Computed values

DFT-HSE06 gives CuBS2 (space group I-42d, tetragonal) a high-frequency dielectric constant of 6.82, a frequency of the lowest-lying optic mode at the zone centre of 98 cm⁻¹ and a frequency of the highest optical mode at the Γ point (LO–TO splitting included) of 721 cm⁻¹.
DFT-r2SCAN predicts that zircon-type CaCrO4 has a Debye average elastic wave velocity (vm) of 3.39 km s⁻¹, a longitudinal sound velocity along the fastest direction of 7.82 km s⁻¹, a min. single-crystal sound speed (all directions) of 1.49 km s⁻¹, a polycrystalline acoustic impedance of 19.6 MRayl and a Cahill's glass limit of the phonon thermal conductivity at 300 K of 1.04 W/(m K).
DFT-PBEsol predicts that Sc3MgRu2 (space group P4/mmm, tetragonal) has a net magnetization of 0.00 μB per atom.
r²SCAN+U with independent particles and r²SCAN+U's gap, at 589 nm gives inverse spinel NiFe2O4 (space group Imma, orthorhombic) a Δn at 589 nm (for hν < direct Eg) of 0.149 and a refractive index at 589 nm (for photon energies below the direct gap) of 2.62.